Simulation summary

Within DFT-PBE, tetragonal HfO2 in P42/nmc, #137 (remark: doubtful: it includes the strain energy of another functional's geometry) is found to have an energy relative to the Pca21 structure of 27.27 meV/atom.
Within DFT-PBEsol, fluorite ZrO2 is found to have an energy relative to the Pca21 structure of 29.65 meV/atom.